[r²SCAN+rVV10] LiNiN (P-6m2): density = 3.55 g/cm³, cohesive energy = 3.85 eV/atom
[r²SCAN] tetragonal Ag2PbBr4 (I4/mmm): density = 6.05 g/cm³
[r²SCAN] monoclinic ScTaO3F2 (P2_1/c), treated as non-magnetic: density = 5.67 g/cm³, cohesive energy = 6.79 eV/atom
[r²SCAN] hexagonal Y2ZnN2S (P6_3/mmc): density = 4.62 g/cm³, energy above competing phases = 27 meV/atom, cohesive energy = 5.31 eV/atom
[r²SCAN] cubic gallium(III) fluoride (Pm-3m): density = 3.96 g/cm³, energy above competing phases = 29 meV/atom, cohesive energy = 4.24 eV/atom; vs observed: GaF3 (R-3c): cohesive energy = 4.35 eV per atom (heats of formation); GaF3 (rhombohedral, R-3c): density = 4.47 g/cm³
[PBEsol] Mg2Ti4C3O3 (P-3m1): density = 4.60 g/cm³, states at Fermi level = 0.17 per eV per atom
[r²SCAN+rVV10] orthorhombic Pr4Pt16B3 (Pmm2): density = 15.90 g/cm³, energy above competing phases = 3 meV/atom, states at Fermi level = 0.41 per eV per atom
[r²SCAN] tetragonal AgTl2 (I4/mcm): density = 11.30 g/cm³, energy above competing phases = 58 meV/atom, cohesive energy = 2.29 eV/atom, states at Fermi level = 0.40 per eV per atom
[optB86b-vdW] orthorhombic Rb2InBrCl2 (Immm): density = 3.40 g/cm³, energy above competing phases = 28 meV/atom
[r²SCAN+D3] hexagonal Ar3Hg (P6_3/mmc): density = 2.56 g/cm³
[r²SCAN+rVV10] SrHg3 (P4/mbm): density = 10.63 g/cm³, energy above competing phases = 46 meV/atom, cohesive energy = 1.48 eV/atom, states at Fermi level = 0.48 per eV per atom
[r²SCAN] orthorhombic Y3P (Pnma): density = 4.63 g/cm³, energy above competing phases = 73 meV/atom, cohesive energy = 4.80 eV/atom, states at Fermi level = 0.58 per eV per atom
[LDA] LaGeI (P-3m1): density = 6.17 g/cm³, states at Fermi level = 0.40 per eV per atom
[r²SCAN] triclinic AgGaSiSe4 (P1): density = 4.74 g/cm³, energy above competing phases = 19 meV/atom, cohesive energy = 3.44 eV/atom; vs observed: AgGaSiSe4 (orthorhombic): density = 5.003 g/cm³ (180 K, calculated from X-ray cell)
[r²SCAN] trigonal LiMgNb3O9 (P3c1): density = 4.65 g/cm³, cohesive energy = 6.31 eV/atom
[r²SCAN+rVV10] AlB2-type yttrium diboride: density = 5.06 g/cm³, energy above competing phases = -20 meV/atom, cohesive energy = 6.30 eV/atom, states at Fermi level = 0.29 per eV per atom; vs observed: density = 5.05 g/cm³ (AlB2 type, calculated from the unit cell)
[r²SCAN+rVV10] β-copper tetraiodomercurate (I-42m): density = 6.18 g/cm³, energy above competing phases = 5 meV/atom, cohesive energy = 2.36 eV/atom; vs observed: density = 6.116 g/cm³ (tetragonal (red))
[PBE] CaRh6Be3B (P-6m2): density = 8.23 g/cm³, energy above competing phases = 185 meV/atom, cohesive energy = 5.25 eV/atom, states at Fermi level = 0.93 per eV per atom
[r²SCAN] orthorhombic NaZnWN3 (Cmme): density = 5.48 g/cm³, energy above competing phases = 125 meV/atom, cohesive energy = 4.54 eV/atom
[r²SCAN] Ti4GeSiN2 (P-6m2): density = 5.30 g/cm³, energy above competing phases = 48 meV/atom, states at Fermi level = 0.42 per eV per atom
[r²SCAN] rhombohedral Cs2Pd3H2 (R-3m): density = 5.90 g/cm³, energy above competing phases = 19 meV/atom, cohesive energy = 2.85 eV/atom, states at Fermi level = 0.02 per eV per atom
[r²SCAN] MgAgAl (Amm2): density = 4.85 g/cm³, energy above competing phases = 18 meV/atom, cohesive energy = 2.85 eV/atom, states at Fermi level = 0.26 per eV per atom
[r²SCAN] monoclinic KFeSeS (C2): density = 3.21 g/cm³, energy above competing phases = 3 meV/atom, cohesive energy = 3.73 eV/atom
[r²SCAN+rVV10] monoclinic ZnSe2O4 (C2): density = 4.05 g/cm³, cohesive energy = 3.54 eV/atom